optB88-vdW//rev-vdW-DF2 gives the elementary step Mo(CO)(NO)* + * → Mo(NO)* + CO* on Mo(321) (remark: the same calculation in rev-vdW-DF2 missed its lab check; a lower path, on which other bonds change too, may exist) an activation barrier from the adsorbed reactant of 0.79 eV.

PBE0-D3(BJ)//ωB97X-D3(BJ) gives the gas-phase dissociative ionization e⁻ + Pd(O2CH)2 → Pd(O2CH) + O2CH⁺ (rearranged) + 2 e⁻ (remark: not checked against measurements) a thermochemical threshold energy at 0 K of 10.88 eV.

r2SCAN+rVV10//rev-vdW-DF2 gives bulk solid VOF<sub>3</sub> (layered structure, space group P21/c, 4 formula units per primitive cell) (remark: the same calculation in rev-vdW-DF2 missed its lab check on differences between like compounds; melting and decomposition are ignored; the volume may be wrong, to judge by measurements) a log10 of the vapor pressure in Pa (-150 °C) of -15.5, a log10 of the vapor pressure in Pa (-100 °C) of -6.6, a log10 of the vapor pressure in Pa (-50 °C) of -1.7, a log10 of the vapor pressure in Pa (25 °C) of 2.5 and a sublimation temperature at a vapor pressure of 1 Torr of 291 K.

r2SCAN ΔSCF on r2SCAN+rVV10 geometries gives a surface Ga atom (bonded to 4 O; 4.7 Å below the adsorbate-free surface's top heavy atom) beside the adsorbed product of the step O-Mg(C5H5)* + H2O → O-Mg(OH)* + CpH (earlier: MgCp2 binds at O-H and loses Cp as CpH) on OH-terminated amorphous InGaZnO<sub>4</sub> (6.9 OH nm⁻²) (coverage 0.86 per nm²) (remark: its lab check passed, but had no case like this; one small patch, and a learned potential made the glass; the surface is metastable, as it has a lower form; its calibration, in a metal, may not carry over; the product may have lower forms) a core-level Ga 2p3/2 binding energy (from the vacuum level of the adsorbate-free surface, calibrated to one measured line) of 1121.50 eV.

rev-vdW-DF2 gives the reaction Rh(cod)(Cp)* + O* → Rh(cyclo[CCHCHCHCH])(cod)* + OH* on Rh(111) (cod: 1,5-cyclooctadiene) a C-H distance in the transition state (breaking bond) of 1.43 Å, a H-O distance in the transition state (forming bond) of 1.24 Å, a magnitude of the transition state's imaginary frequency (rigid slab) of 1466 cm-1, a net Bader charge on the adsorbate in the transition state of -0.57 e and a zero-point correction to the forward barrier of -0.14 eV.

PBEsol predicts that an ordered alloy with yttrium at a site fraction x = 1/6 on the aluminum sublattice of aluminium nitride (AlN) [P6<sub>3</sub>mc] (wurtzite structure, neutral Al5YN6 cell of symmetry P31m, in shear on (10-10) along [-12-10], other stresses relaxed) has a true shear stress (at 21% shear strain) of 12.6 GPa, a true shear stress (at 24.5% shear strain) of 12.9 GPa, a true shear stress (at 28% shear strain) of 12.7 GPa and a true shear stress (at 31.5% shear strain) of 11.8 GPa.

r²SCAN gives aluminum on Si sites in the tetragonal MoSi<sub>2</sub>(110) / Ti-terminated TiN(111) coincidence interface (one solute atom per 0.71 nm², matched at 4:9 surface cells, rotated by 0.1°, TiN strained by 0.9% and 0.6%) (remark: not checked against measurements; an idealized interface, with no sites tried inside the TiN; the conductor would break within itself first) a free-surface segregation energy from a substitutional site in bulk MoSi2 (negative if bound) (solute on the TiN fracture surface) of 1.14 eV.

HSE06 predicts that an interstitial Mn atom in diamond cubic elemental silicon [Fd-3m] (charge 0, spin 3/2, about C3v symmetry, nucleus: Si with 4 Si at 2.35 to 2.36 Å, 5.94 Å from the atom with the most spin, mean of 3 alike) has a net spin on the atom (in its Voronoi cell) of -0.002 electrons, a net s spin on the atom (in its PAW sphere) of -0.002 electrons and a net p spin on the atom (in its PAW sphere) of 0.001 electrons.

PBE0-D3(BJ)/SMD//B3LYP-D4 with no outer waters predicts that the aqueous equilibrium [Bi(HO2)2(H2O)4]⁺ + HO2⁻ ⇌ [Bi(HO2)2(H2O2)(OH)] + 3 H2O (ligand, in any protonation state: peroxide) (remark: the same calculation in ωB97M-V/SMD missed its lab check; the method's mean absolute error on like measurements is 8.8 log units) has a log10 of the binding constant at 25 °C of 18.7.

ωB97M-V//r2SCAN+rVV10 predicts that CO on the clean bixbyite Y<sub>2</sub>O<sub>3</sub>(111) surface (coverage 0.52 per nm², intact) has an adsorption energy (negative if bound) of -0.38 eV.

r2SCAN+rVV10 predicts that TaCl5 adsorbed on bare W(110) (1.13 nm² cell) has a shortest distance from the molecule's Ta to the surface's W of 2.77 Å, a shortest distance from the molecule's Cl to the surface's W of 2.46 Å, an elongation of the molecule's most stretched Ta-Cl bond on adsorption of 11 % and a net Bader charge of the adsorbed molecule of -1.32 e.

LAK ΔSCF on r2SCAN geometries gives an O atom (neighbours Zn at 1.99 Å (which has 4 O), In at 2.17 Å (5 O), In at 2.28 Å (6 O), In at 2.38 Å (6 O); 2.6 Å from the defect) at an O vacancy (charge +2; the missing O was bonded to 3 In; nearest metals In at 2.4 Å, In at 2.6 Å, In at 2.9 Å, In at 2.9 Å and Zn at 3.2 Å) in amorphous In-Ga-Zn oxide (In:Ga:Zn = 10:1:1) (remark: not checked against measurements; a learned potential made the glass; without the cell's charged background, about 0.2 eV higher per unit of positive charge) a core-level O 1s binding-energy shift (relative to its element's mean in the defect-free film) of 0.46 eV.